[r²SCAN] Heusler Ru2TaAl [Fm-3m, #225]: rigidity modulus = 150 GPa, tensile modulus = 378 GPa, negative ratio of transverse to axial strain = 0.26, density = 11.7 g/cm^3, K = 261 GPa, Ranganathan–Ostoja-Starzewski anisotropy index = 0.01
[r²SCAN] Sr2Cu4Zn3Ga [P-4m2, #115]: hyperbolic window width = 0.00 eV, mean ε2 over 800–2500 nm (interband only, no Drude term) = 47